{"compound": "ScWN3", "space_group": "R3c", "method": "G0W0@r2SCAN (with r2SCAN's spin-orbit coupling added)", "computed least direct gap by G0W0 with spin-orbit coupling [eV]": 2.23, "computed excess of the least direct gap over the band gap by G0W0 with spin-orbit coupling [eV]": 0.03}
{"compound": "AgC2O2", "space_group": "P21/c", "method": "G0W0@r2SCAN (with r2SCAN's spin-orbit coupling added)", "computed least direct gap by G0W0 with spin-orbit coupling [eV]": 3.32, "computed excess of the least direct gap over the band gap by G0W0 with spin-orbit coupling [eV]": 0.16}
{"compound": "K2TeOF4", "space_group": "Cmcm", "method": "G0W0@r2SCAN (with r2SCAN's spin-orbit coupling added)", "computed least direct gap by G0W0 with spin-orbit coupling [eV]": 8.28, "computed excess of the least direct gap over the band gap by G0W0 with spin-orbit coupling [eV]": 0.07}
{"compound": "Li8PbBi2ZnO12", "space_group": "P2", "method": "G0W0@r2SCAN (with r2SCAN's spin-orbit coupling added)", "computed least direct gap by G0W0 with spin-orbit coupling [eV]": 2.40, "computed excess of the least direct gap over the band gap by G0W0 with spin-orbit coupling [eV]": 0.00}
{"compound": "TeSe3", "space_group": "P3121", "method": "G0W0@r2SCAN (with r2SCAN's spin-orbit coupling added)", "computed least direct gap by G0W0 with spin-orbit coupling [eV]": 1.31, "computed excess of the least direct gap over the band gap by G0W0 with spin-orbit coupling [eV]": 0.04}
{"compound": "Ga2SeS", "space_group": "P-3m1", "method": "G0W0@r2SCAN (with r2SCAN's spin-orbit coupling added)", "computed least direct gap by G0W0 with spin-orbit coupling [eV]": 2.59, "computed excess of the least direct gap over the band gap by G0W0 with spin-orbit coupling [eV]": 0.03}
{"compound": "anti-Ruddlesden-Popper Sr4P2O", "space_group": "I4/mmm", "method": "G0W0@r2SCAN (with r2SCAN's spin-orbit coupling added)", "computed least direct gap by G0W0 with spin-orbit coupling [eV]": 2.48, "computed excess of the least direct gap over the band gap by G0W0 with spin-orbit coupling [eV]": 0.06}
{"compound": "Cd15ZnSe16S16", "space_group": "R3", "method": "G0W0@r2SCAN (with r2SCAN's spin-orbit coupling added)", "computed least direct gap by G0W0 with spin-orbit coupling [eV]": 2.25, "computed excess of the least direct gap over the band gap by G0W0 with spin-orbit coupling [eV]": 0.25}
{"compound": "GaGeAsO6", "space_group": "P312", "method": "G0W0@r2SCAN (with r2SCAN's spin-orbit coupling added)", "computed least direct gap by G0W0 with spin-orbit coupling [eV]": 4.53, "computed excess of the least direct gap over the band gap by G0W0 with spin-orbit coupling [eV]": 0.03}
{"compound": "Cs2Cd2O3", "space_group": "P21/c", "method": "G0W0@r2SCAN (with r2SCAN's spin-orbit coupling added)", "computed least direct gap by G0W0 with spin-orbit coupling [eV]": 2.33, "computed excess of the least direct gap over the band gap by G0W0 with spin-orbit coupling [eV]": 0.00}
{"compound": "CaYAlO4", "space_group": "Cmcm", "method": "G0W0@r2SCAN (with r2SCAN's spin-orbit coupling added)", "computed least direct gap by G0W0 with spin-orbit coupling [eV]": 5.94, "computed excess of the least direct gap over the band gap by G0W0 with spin-orbit coupling [eV]": 0.00}
{"compound": "Tl6Cd2Br3Cl7", "space_group": "Pm", "method": "G0W0@r2SCAN (with r2SCAN's spin-orbit coupling added)", "computed least direct gap by G0W0 with spin-orbit coupling [eV]": 3.94, "computed excess of the least direct gap over the band gap by G0W0 with spin-orbit coupling [eV]": 0.13}
{"compound": "scheelite ZrGeO4", "method": "G0W0@r2SCAN (with r2SCAN's spin-orbit coupling added)", "computed least direct gap by G0W0 with spin-orbit coupling [eV]": 6.48, "computed excess of the least direct gap over the band gap by G0W0 with spin-orbit coupling [eV]": 0.16}
{"compound": "CsZnIn2As3", "space_group": "P42/mmc", "method": "G0W0@r2SCAN (with r2SCAN's spin-orbit coupling added)", "computed least direct gap by G0W0 with spin-orbit coupling [eV]": 0.35, "computed excess of the least direct gap over the band gap by G0W0 with spin-orbit coupling [eV]": 0.00}
{"compound": "Na2PdBr2Cl2", "space_group": "Cmce", "method": "G0W0@r2SCAN (with r2SCAN's spin-orbit coupling added)", "computed least direct gap by G0W0 with spin-orbit coupling [eV]": 2.11, "computed excess of the least direct gap over the band gap by G0W0 with spin-orbit coupling [eV]": 0.04}
{"compound": "AsSe2", "space_group": "C2/m", "method": "G0W0@r2SCAN (with r2SCAN's spin-orbit coupling added)", "computed least direct gap by G0W0 with spin-orbit coupling [eV]": 1.13, "computed excess of the least direct gap over the band gap by G0W0 with spin-orbit coupling [eV]": 0.07}